Calculated properties

| Compound | Space group | System | Functional | Density of states within about 0.2 eV of the Fermi level [states/eV per atom] | Energy relative to the unstrained cell [meV/atom] | Mean in-plane stress, positive in tension [GPa] |
|---|---|---|---|---|---|---|
| tetragonal RuO2 (ruthenium oxide) | #136 | biaxially strained by -1% in the (001) plane | GGA-PBEsol | 0.543 | 3.073 | -4.451 |